Crystal & Theory & Result \\
\hline
Rh/Ru(0001) at −2% strain & RPBE & lowest swap energy with the first subsurface layer 0.37 eV; vertical distance of OH above the scaling line -0.02 eV \\
Pt/Rh/Pt(111) sandwich structure & PBE & lowest swap energy with the first subsurface layer 0.31 eV; vertical distance of OH above the scaling line 0.18 eV; overpotential for the oxygen reduction reaction 0.712 V; hydrogen evolution reaction (HER) overpotential 0.22 V \\
Pt on Ru(0001) at 100 Pa and 25 °C & RPBE & lowest swap energy with the first subsurface layer 0.93 eV; OH + H activation energy (Ea) 0.31 eV \\
(111) surface of copper at 50 Pa and 400 °C & RPBE & lowest swap energy with the first subsurface layer 0.00 eV; Ea(O + H) 1.06 eV \\